With HSE06 ΔSCF on r2SCAN+rVV10 geometries, we obtain for a surface O atom (bonded to 3 La, and to Si of the adsorbate; 0.5 Å above the adsorbate-free surface's top heavy atom) beside reacted SiH2I2 (split into H2ISi (on La and O) and I (on La)) on clean (0001) surface of hexagonal La2O3 (adsorbed at a surface density of 0.83 × 10¹⁴ per cm²) (remark: its lab check passed, but had no case like this; other products may be lower; a little less sure, as it converged slowly) a core-level O 1s binding energy (from the vacuum level of the adsorbate-free surface, calibrated to one measured line) of 535.60 eV.
Calculations on the band of the antisymmetric N-H stretch of NH2 bonded to two Ir (2 modes per cell) at the reacting site after the step N2H4 → NH2* + NH2* (N2H4 dissociates at its N-N bond) on bare Ir(111) (1.0 nm² cell) with r2SCAN+rVV10 (remark: such values missed their lab check in r2SCAN+rVV10; the product may have lower forms) yield a harmonic wavenumber (intensity-weighted mean) of 3513 cm-1, an anharmonic wavenumber (Morse estimate) of 3344 cm-1 and a harmonic wavenumber with D in place of H of 2594 cm-1.
With r2SCAN ΔSCF on r2SCAN+rVV10 geometries, we obtain for a surface W atom (bonded to 2 O and 10 W, and to O of the adsorbate; 1.1 Å below the adsorbate-free surface's top heavy atom) beside reacted HCOOH (split into CH2O (on W) and O (on W)) on W(110), with half a layer of O in threefold hollows (2×1) (coverage 0.88 per nm²) (remark: its lab check passed, but had no case like this; other products may be lower) a core-level W 4f7/2 binding energy (from the Fermi level, calibrated to one measured line) of 32.09 eV, a core-level W 4f7/2 binding-energy shift (relative to the substrate's own line) of 0.70 eV, an initial-state part of the W 4f7/2 shift (relative to the substrate's own line) of 0.78 eV and a final-state (screening) part of the W 4f7/2 shift (relative to the substrate's own line) of -0.08 eV.
With r2SCAN on HSE06 geometries, we obtain for the complex formed by a Be substitutional and a Sn substitutional in diamond (C) (charge -1, spin 1/2, about C3v symmetry, nucleus: C with 4 C at 1.52 to 1.57 Å and 1 Be at 2.06 Å, 2.06 Å from the atom with the most spin, mean of 3 alike) a net spin on the atom (in its Voronoi cell) of 0.021 electrons.
Calculations on a Cr-for-Sn substitution in rutile O2Sn (charge -1, spin 3/2, about D2h symmetry, nucleus: O with 1 Cr at 2.02 Å and 2 Sn at 2.03 to 2.04 Å, 2.02 Å from the atom with the most spin, mean of 4 alike) with PBEsol on HSE06 geometries (remark: not a gapped ground state in this method) yield an isotropic ¹⁷O hyperfine coupling a of 0.34 MHz, an axial ¹⁷O hyperfine coupling b (A∥ = a + 2b) of -1.30 MHz, a quadrupole coupling eQVzz/h of ¹⁷O of 5.97 MHz and a net spin on the atom (in its Voronoi cell) of 0.018 electrons.
With a mean-field microkinetic model on rev-vdW-DF2 (worse than guessing on published processes), we obtain for thermal ALD of MoSi2 on Mo/Si-terminated tetragonal MoSi2(110) from Mo(CO)6, then Si3H8 (doses: 10 Pa for 2 s then 100 Pa for 10 s, with 5 s purges) (remark: this model missed its lab check; growth from the precursor alone may be false; the model has no sink for the precursor's carbon, so any that stays limits growth; unlimited, CVD-like growth from an endless supply of gas, with solid C favoured; not yet steady) a net Mo growth per cycle (300 °C) of 3.7 atoms/nm² and a net Si growth per cycle (300 °C) of 7.5 atoms/nm².
Calculations on the removal of one surface atom as SiF4(g) on a-Si2N2O surface with 1.7 NH2, 3.4 OH and 3.4 NH per nm², after 5.1 HF per nm² have adsorbed (simulation cell with a 1.18 nm² cross-section parallel to the surface) with r2SCAN+rVV10 (remark: not checked against measurements; a rebuilt layer, which a real surface needn't reach; an upper bound; one patch of a glass that a learned potential made; the starting surface has a lower form) yield a removal energy (at the easiest site found, with any ligands taken from the surface) of 5.16 eV.
With a mean-field microkinetic model on rev-vdW-DF2 (worse than guessing on published processes), we obtain for the Ti5Si3 film grown by thermal ALD from sequential TiF4 and Si3H8 exposures, in that order, on Si/Ti-terminated Ti5Si3(0001) (doses: 10 Pa for 2 s then 100 Pa for 10 s, with 5 s purges) (remark: this model missed its lab check; some by-products' volatility is assumed; no growth of Ti5Si3; that may be false, as this functional puts deposition too far uphill) a net Si growth per cycle (100 °C) of 0.00 atoms/nm² and a net Ti growth per cycle (100 °C) of 0.00 atoms/nm².
Calculations on randomly distributed Ru_Al substitutional defects in AlRu (space group Pm-3m, cubic) (starting from ferromagnetic order, with defects on 12% of aluminum positions, or 6.1 out of 100 sites in the crystal) with r2SCAN on PBEsol geometries (remark: some moments ended antiparallel, which may not be the lowest order; this functional tends to overestimate metals' moments) yield a mean size of an atom's magnetic moment of 0.10 μB and a largest size of an atom's magnetic moment of 1.55 μB.
Calculations on CH3CH2I adsorbed on the Mo(110) surface precovered with 10.7 × 10^14 CO/cm² (1.12 nm² of surface per periodic cell) with optB88-vdW//rev-vdW-DF2 (remark: the same calculation in rev-vdW-DF2 missed its lab check on clean surfaces) yield an adsorption energy (negative if bound) of -0.35 eV and a change in adsorption energy from the clean surface (positive if weaker) of 1.06 eV.
Calculations on an H-occupied O vacancy in amorphous Sn-Zn oxide with Sn:Zn = 1:1 (charge state -1, H bonded to two Zn atoms (1.59 and 1.71 Å), closest O 2.45 Å away from H) with r2SCAN (remark: a learned potential made the glass; this method's wavenumbers just missed their lab check) yield a highest harmonic wavenumber of H of 1709 cm-1 and a Bader charge of H of -0.40 e.
With r2SCAN, we obtain for the complex formed by a Cd-for-In substitution and a Si-for-In substitution in zinc blende InP (space group F-43m, cubic) (charge 0, Cs symmetry, local vibrational mode: the 3rd highest of 8 found about its light atoms) (remark: further local modes may be missing) a share of the mode's kinetic energy (on the defect's Si) of 0.59, a share of the mode's kinetic energy (on a P 2.32 Å from the defect's Si, the higher in share of 2 such) of 0.19, a share of the mode's kinetic energy (on a P 2.32 Å from the defect's Si, the lower in share of 2 such) of 0.17 and an angle of the motion from a ⟨110⟩ direction (for the defect's Si) of 2 degrees.
With PBEsol on r2SCAN+rVV10 geometries, we obtain for an MFM capacitor at V = 0 (film: Pca21 HfO2 (001), both electrodes: NbN (111) with N termination) (8 cation layers, rock-salt NbN strained to match the film, abrupt interfaces, single domain, polarization referenced to cubic fluorite) (remark: not checked against measurements; an electrode reconstructed) an out-of-plane electric field in the film (negative if it opposes the polarization) of 7.7 MV/cm.
With PBEsol on r2SCAN geometries, we obtain for one impact of a neutral 5 eV Cl atom on bare Cu(111) surface (θ = 0°, trajectory passing 0.71 Å from one outermost Cu and 1.90 Å from a second outermost Cu, substrate at 0 K, snapshot at the projectile's peak force) (remark: not checked against measurements; one trajectory, not a mean) a potential energy (relative to the slab at rest and the projectile far away) of 1.04 eV.
Calculations on the 180-degree domain wall lying in (010) in ferroelectric Pca21 Hf0.875Zr0.125O2 (wall type with switched tetragonal distortion and zero relative shift of the polar layers, equivalent locally to Pbca, one random distribution of the cations, 168 sites in the model) with HSE06 on r2SCAN+rVV10 geometries (remark: not checked against measurements) yield a wall energy of -20 mJ/m².
With r2SCAN ΔSCF on r2SCAN+rVV10 geometries, we obtain for a surface Co atom (bonded to H and 9 Co, and to O of the adsorbate; 0.1 Å above the adsorbate-free surface's top heavy atom) beside the adsorbed product of the step OMe* → H2C=O* + H* (earlier: OMe is adsorbed alone) on bare Co(0001) (coverage 1.19 per nm²) (remark: its calibration, in a metal, may not carry over; the product may have lower forms; about the mean of a spin-split line) a core-level Co 2p3/2 binding energy (from the Fermi level, calibrated to one measured line) of 778.40 eV.
Calculations on gaseous Mo(NtBu)Me2 (name: (tert-butylimido)dimethylmolybdenum) with G0W0@ωB97X-D3(BJ)//ωB97X-D3(BJ) (remark: not checked against measurements) yield a binding energy of occupied level 13 (counted from the highest, with levels of like energy grouped) of 13.6 eV, a binding energy of occupied level 14 (counted from the highest, with levels of like energy grouped) of 14.0 eV, a binding energy of occupied level 15 (counted from the highest, with levels of like energy grouped) of 15.3 eV, a binding energy of occupied level 16 (counted from the highest, with levels of like energy grouped) of 15.6 eV, a binding energy of occupied level 17 (counted from the highest, with levels of like energy grouped) of 17.7 eV and a binding energy of occupied level 18 (counted from the highest, with levels of like energy grouped) of 21.2 eV.
With a collision-limit estimate on PBE0-D3(BJ), we obtain for the gas-phase reaction [Ag(Me-amd)]2 → 2 Ag(Me-amd) (Me-amd: N,N'-dimethylacetamidinato) (remark: not checked against measurements) a log10 of an upper bound on the high-pressure rate constant in s⁻¹ (400 °C) of -1.7.
Calculations on the gas-phase reaction Mo(OH)Cl4 + H2O → Mo(OH)2Cl3 + HCl with ωB97M-V//ωB97X-D3(BJ) yield a Eckart tunneling factor at the highest transition state (100 °C) of 1.3, a Eckart tunneling factor at the highest transition state (200 °C) of 1.2, a Eckart tunneling factor at the highest transition state (300 °C) of 1.1 and a Eckart tunneling factor at the highest transition state (400 °C) of 1.1.
With harmonic transition-state theory on RPBE//rev-vdW-DF2, we obtain for the reaction RhCl(CO)2* → RhCl(CO)* + CO* on Si-terminated MnP-type RhSi(011) (axes b < a < c) precovered with 7.6 CH3 per nm² (1.58 nm² of surface per periodic cell) (remark: the surface itself rearranges; the layer rearranges into a higher form than its reference, and a lower one may exist; the search may have missed a lower arrangement of the layer; the barrier may be far too high, as the top wasn't joined to the reactant; no saddle, as the path falls straight to the products; may be too fast, as any rise to the separated fragments isn't counted; the reactant is unbound in this method, so this means little) a log10 of the forward rate constant in s⁻¹ (200 °C) of 9.4, a log10 of the forward rate constant in s⁻¹ (300 °C) of 10.1 and a log10 of the forward rate constant in s⁻¹ (400 °C) of 10.6.
With RPBE//r2SCAN+rVV10, we obtain for the etch step (*N)3SiF + HF(g) + NH3(g) → (*N)2SiF2 + *NH + NH3(g) (HF breaking the Si-N back bond, with NH3 as the proton's relay) on amorphous Si3N4 surface with 4.3 F/nm² and 4.3 NH/nm² (Si site, starting coordination 1 F (1.58 Å) + 3 N (1.73, 1.77, 1.80 Å), rupture of the 1.80 Å bond, lateral cell area 1.16 nm²) (remark: r2SCAN+rVV10 missed its lab check on barriers; a barrierless path may exist; a higher saddle may lie on the way; a lower path may exist; its edge-sharing tetrahedra may be unusually reactive; one patch of a glass that a learned potential made; one site of one small amorphous model; the saddle covers only a later part of the step; the saddle covers only part of the step; the surface is metastable, as it has a lower form) a reverse barrier (from the adsorbed products) of 3.23 eV.
Calculations on rock-salt CaO with 4 Sr for Ca in 16 formula units (one quasi-random cell, stress-free, space group Fmm2, pseudocubic axes a ≤ b ≤ c) with LDA (remark: the same calculation in PBEsol on the r2SCAN+rVV10 structure missed its lab check) yield an optical permittivity along a of 3.89, an optical permittivity along b of 3.89 and an optical permittivity along c of 3.89.
Calculations on one impact of a neutral 5 eV H atom on clean Si0.5Ge0.5(100)-p(2×2) surface with buckled dimers (at normal incidence, lateral offsets 0.80 Å from Ge at the top and 1.81 Å from Ge 1.5 Å down from the top, surface at 0 K, at F_max on the projectile) with PBEsol on r2SCAN geometries (remark: not checked against measurements; one trajectory, not a mean) yield a potential energy (relative to the slab at rest and the projectile far away) of 2.38 eV.
Calculations on the complex formed by a Mg-for-Al substitution and a Zr-for-Al substitution in alpha-Al2O3 (space group R-3c, rhombohedral) (charge +1, spin 1/2, about C1 symmetry, nucleus: Al with 6 O at 1.85 to 1.95 Å, 3.28 Å from the atom with the most spin) with PBEsol on HSE06 geometries yield a net spin on the atom (in its Voronoi cell) of 0.000 electrons.